## TiPbO₄ in Cmmm, No. 65, (001)-plane biaxial strain: +2.4%
PW91 results
harmonic average of the effective mass of holes over crystal directions: 1.875 m0

## HfSSe, freestanding sheet
PBE results
harmonic average of the effective mass of holes over crystal directions: 0.219 m0